When B2 CuZn is calculated with DFT (LDA), the mean density of states in a window of roughly ±0.2 eV centred on EF is 0.248 states/eV per atom and the average vF is 13.00 10⁵ m/s. When HfTaB2 (space group P4/mmm) is calculated with DFT (PBEsol), the mean density of states in a window of roughly ±0.2 eV centred on EF is 0.311 states/eV per atom and the average vF is 7.799 10⁵ m/s. We ran DFT (LDA) on the (11-20) face of SnC (tin carbide) (space group P3m1) (5.3 Å slab) and found that its mean density of states in a window of roughly ±0.2 eV centred on EF is 0.423 states/eV per atom. When SrBi3 (space group Pm-3m) is calculated with DFT (r2SCAN) (remark: doubtful), the mean density of states in a window of roughly ±0.2 eV centred on EF is 0.481 states/eV per atom and the average vF is 9.514 10⁵ m/s.